SnIn$_{2}$ZnSb$_{4}$ [I$\bar{4}$2m], (100) slab, 12.8 Å thick by r2SCAN -> surface energy per unit area 0.70 J/m2
LiPoO$_{2}$Br [P2$_{1}$/m], (010) slab, 4.1 Å thick by r2SCAN -> surface energy per unit area 0.37 J/m2
Ru3PtNi2 [Pmma], (100) surface, 3.7 Å film by r2SCAN -> surface energy per unit area 2.53 J/m2
BeGeN2 [Pna21], (100) surface, 7.7 Å film by HISS (remark: doubtful: it includes the strain energy of another functional's geometry) -> surface energy per unit area 2.27 J/m2
wurtzite CdTe, (10$\bar{1}$0) slab, 15.8 Å thick by vdW-DF-cx (remark: doubtful: it includes the strain energy of another functional's geometry) -> surface energy per unit area 0.31 J/m2
CdPb$_{2}$Te$_{3}$ [P$\bar{3}$m1], (10$\bar{1}$0) slab, 11.6 Å thick by optB88-vdW (remark: doubtful: it includes the strain energy of another functional's geometry) -> surface energy per unit area 0.48 J/m2
Pd$_{3}$Mo [I4/mmm], (100) slab, 7.7 Å thick by r2SCAN+rVV10 (remark: doubtful: it includes the strain energy of another functional's geometry) -> surface energy per unit area 2.53 J/m2
SnCd$_{2}$S$_{2}$Se [P3m1], (11$\bar{2}$0) slab, 7.9 Å thick by PET-OMat-S (machine-learned potential) -> surface energy per unit area 0.23 J/m2
Si4C3Ge [Pmn21], (100) surface, 8.0 Å film by r2SCAN+D3(BJ) -> surface energy per unit area 1.70 J/m2
Zn$_{3}$Cu$_{2}$Ag [P4/mmm], (110) slab, 8.0 Å thick by WC -> surface energy per unit area 1.68 J/m2
Ag$_{6}$YMg$_{5}$ [P2/m], (001) slab, 21.3 Å thick by OFR2 (remark: doubtful: it includes the strain energy of another functional's geometry) -> surface energy per unit area 0.93 J/m2
Zn$_{2}$Cu$_{2}$MgSr [P$\bar{3}$m1], (11$\bar{2}$0) slab, 8.6 Å thick by r2SCAN+D4 (remark: doubtful: it includes the strain energy of another functional's geometry) -> surface energy per unit area 1.09 J/m2
Ga$_{2}$Y$_{4}$O [I4/mmm], (100) slab, 9.0 Å thick by BEEF-vdW (remark: doubtful: it includes the strain energy of another functional's geometry) -> surface energy per unit area 1.07 J/m2
perovskite ZnGeO$_{3}$ [Pnma], (100) slab, 10.1 Å thick by PBEsol -> surface energy per unit area 1.11 J/m2
V$_{2}$TiHfN$_{4}$ [R3m], (11$\bar{2}$0) slab, 6.0 Å thick by HSE06 (remark: doubtful: it includes the strain energy of another functional's geometry) -> surface energy per unit area 2.21 J/m2
GaAl$_{2}$PAs$_{2}$ [Imm2], (010) slab, 11.9 Å thick by LDA (remark: doubtful: it includes the strain energy of another functional's geometry) -> surface energy per unit area 0.93 J/m2